ordered W₀.₅Mo₀.₅S₂ in Cm, nanosheet, layer count 2 | PBE+D3(BJ) | mean nearest-neighbour distance: 2.403 Å | height difference Δz between the highest and lowest atoms: 9.188 Å | average interlayer spacing: 6.046 Å
ordered PtGe₀.₂₅Si₀.₇₅ in Pm, Ag on the Pt site (site 3 of 4), substitution level 1/16 | r²SCAN+rVV10 (remark: doubtful: it includes the strain energy of another functional's geometry) | substitution energy E_sub: 2.1 eV